Calculated properties

Compound  Space group  Functional  Remark  Enthalpy of mixing ΔH_mix with respect to pure Fd-3m germanium and Fd-3m silicon [meV/atom]
cubic Si5Ge3  P-43m  DFT-PBEsol  doubtful: two programs disagree under PBEsol  13.12